| compound | case | functional | remark | ⟨φ⟩_2 − ⟨φ⟩_1 (layer averages of the electrostatic potential at the atoms, numbered from the lowest layer) [mV] | interlayer charge transfer (electrons moving from layer 1 up to layer 2) [×10¹² cm⁻²] | ⟨φ⟩_3 − ⟨φ⟩_2 (layer averages of the electrostatic potential at the atoms, numbered from the lowest layer) [mV] | interlayer charge transfer (electrons moving from layer 2 up to layer 3) [×10¹² cm⁻²] | ⟨φ⟩_4 − ⟨φ⟩_3 (layer averages of the electrostatic potential at the atoms, numbered from the lowest layer) [mV] | interlayer charge transfer (electrons moving from layer 3 up to layer 4) [×10¹² cm⁻²] |
|---|---|---|---|---|---|---|---|---|---|
| 6-layer stack of BN in Ab Ca Bc Ca Ab Bc stacking | sites lettered from the bottom, anions in capitals | r2SCAN+rVV10 | not checked against measurements | -93.8 | 2.95 | -118.6 | 3.25 | 121.5 | -3.28 |